Computed values

| Compound | Space group | Method | Result | expt. |
|---|---|---|---|---|
| Li8Ni2Rh5B4 | Amm2 | r2SCAN | crystal density 5.62 g/cm3; formation energy ΔEcp relative to the most competing phases 33 meV/atom; cohesive energy 4.23 eV/atom; density of states at the Fermi level 0.20 per eV per atom | - |
| NiMn2FeO6 | P1 | r2SCAN | crystal density 5.53 g/cm3; formation energy ΔEcp relative to the most competing phases 19 meV/atom; cohesive energy 5.08 eV/atom | - |
| K2Co2Sb2Cl | I4/mmm | r2SCAN | crystal density 4.58 g/cm3; formation energy ΔEcp relative to the most competing phases 164 meV/atom; cohesive energy 3.17 eV/atom; density of states at the Fermi level 0.26 per eV per atom | - |
| Ca2Sc2CAs2 | I4/mmm | r2SCAN | crystal density 3.76 g/cm3; formation energy ΔEcp relative to the most competing phases -60 meV/atom; cohesive energy 4.89 eV/atom; density of states at the Fermi level 0.02 per eV per atom | - |
| Ge2O3 | R-3c | r2SCAN | crystal density 3.80 g/cm3; cohesive energy 4.76 eV/atom | - |
| Li2FeO4 | Fddd | r²SCAN+U | crystal density 2.94 g/cm3; formation energy ΔEcp relative to the most competing phases 244 meV/atom | - |
| FeReO4 | P-1 | r2SCAN | crystal density 7.54 g/cm3; cohesive energy 5.45 eV/atom | - |
| GeAs4Te7 | C2/m | optB86b-vdW | crystal density 5.99 g/cm3; formation energy ΔEcp relative to the most competing phases 56 meV/atom | - |
| Ti4VW4 | I4/mmm | r2SCAN | crystal density 11.36 g/cm3; formation energy ΔEcp relative to the most competing phases 83 meV/atom; cohesive energy 6.11 eV/atom; density of states at the Fermi level 1.28 per eV per atom | - |
| Rb2TaBr6Cl | Fd-3m | r2SCAN | crystal density 3.92 g/cm3; formation energy ΔEcp relative to the most competing phases 30 meV/atom; cohesive energy 3.36 eV/atom | - |
| Ir2Si | Fm-3m | r2SCAN | crystal density 15.52 g/cm3; formation energy ΔEcp relative to the most competing phases 31 meV/atom; cohesive energy 6.84 eV/atom; density of states at the Fermi level 0.78 per eV per atom | Ir2Si (Pnma): density = 17.066 g/cm³ (X-ray) |
| CoRhAs | Pnma | PBE | crystal density 9.96 g/cm3; formation energy ΔEcp relative to the most competing phases 30 meV/atom; cohesive energy 4.86 eV/atom; density of states at the Fermi level 0.88 per eV per atom | - |